Task: estimate the LDA result for orthorhombic Pb6 S2 Se1 Te3 (Pmmm) (remark: doubtful: the cell and its end members may not have kept one structure).
Answer: energy relative to the composition-weighted average of Pb2TeSe and Pb2TeS in their Pmmm forms 6.975 meV/atom